First-principles data

r2SCAN run on VRuRh4 (space group #65) finished: plasma frequency = 5.81 eV, rms electron group velocity at EF = 4.42 ×10⁵ m/s, ρλ = 7.29 ×10⁻¹⁶ Ω m², minimum unscreened plasma frequency = 5.20 eV, maximum plasma frequency = 6.14 eV, resistivity scaling figure of merit ρλ for the best axis = 6.63 ×10⁻¹⁶ Ω m²
r2SCAN run on GaSnAsO6 (space group P-31c) finished: energy offset between the first and second valence bands = 0.00 eV
r2SCAN run on Mg3HfZr2N6 (space group #12) finished: density of states effective mass for electrons = 0.90 m_0, conduction band effective density of states Nc at room temperature = 2.1e+19 cm^-3, spacing of the two lowest CBs = 1.05 eV, mh = 0.90 m_0, density of states effective mass of holes = 2.3 m_0, effective valence band density of states (300 K) = 8.6e+19 cm^-3
r2SCAN run on La3Co2Ge3 (space group #63) finished: avg. Bader charge (La) = 1.34 e, avg. Bader charge (Co) = -0.31 e, avg. Bader charge (Ge) = -1.13 e
r²SCAN+rVV10 run on FrNa2PS4 (space group #121) finished: average Bader volume per Fr atom = 40.4 Å^3, average Bader volume per Na atom = 11.1 Å^3, average Bader volume per P atom = 10.4 Å^3, average Bader volume per S atom = 36.5 Å^3
r2SCAN run on Hf2MoCo (space group #225) finished: volume = 17 Å3/atom
r2SCAN run on Ca2Ni12Si7 (space group #174) finished: heat of formation = -0.6 eV/atom
r2SCAN run on ScZrCu2Sn2 (space group #156) finished: volume = 19 Å3/atom